Calculations on an O vacancy with added N near the interface of amorphous Al2O3 on amorphous InGa3Zn2O8 (4.9 Å into the amorphous InGa3Zn2O8 from interface 1) with HISS (remark: one site in one model; includes a wider rearrangement of the stack; the same calculation in HSE06 missed its lab check) yield an E(+3/+2) − EV, with EV of amorphous InGa3Zn2O8 of 1.74 eV and an E(+2/+1) − EV, with EV of amorphous InGa3Zn2O8 of 2.62 eV.
Calculations on N at the coincidence-site interface joining Mo(001) to TiN(001) (1 solute per 0.79 nm², 8:9 surface unit cell match, twist angle 45°, TiN strain -0.7% and -0.7%) with r²SCAN (remark: this method missed its lab check; an idealized interface, with no sites tried inside the TiN) yield a change in ideal work of separation per segregant atom, Rice-Wang thermodynamic model, segregant on the Mo fracture surface (negative if embrittling) of -1.06 eV and a solute-induced change in work of separation, with the solute on the Mo side after fracture of -0.21 J m-2.